First-principles data

LDA gives the (100) surface of AlGa2N3 (space group Cmc21) (14.2 Å film) an ionization potential (IP) of 6.2 eV.
PBEsol gives the (110) surface of CaY2Se4 (space group Imma) (14.5 Å film) an ionization potential (IP) of 5.2 eV.
HISS predicts that the (110) surface of NiMoO4 (space group Cmcm) (14.1 Å film) has an ionization potential (IP) of 6.9 eV.
LDA gives a (11-20) slab of RbScS₂ (space group #166) (5.7 Å thick layer) an ionization potential (IP) of 4.4 eV.
HISS predicts that a (11-20) slab of InGa₄NAs₄ (space group #160) (5.9 Å thick layer) has an ionization potential (IP) of 5.8 eV.
HSE06 gives a (10-10) slab of MgPdF₆ (space group #148) (4.3 Å thick layer) an ionization potential (IP) of 9.3 eV.
HSE06+D3 predicts that a two-dimensional crystal of MoSSe (space group #160) (1-layer-thick film) (remark: doubtful) has an ionization potential (IP) of 6.4 eV.
HISS gives Sn substituting for Zr (next to 3 S and 3 Se) in a sheet of Zr2TiS3Se3 (1 in 6) an ionization potential (IP) of 6.7 eV.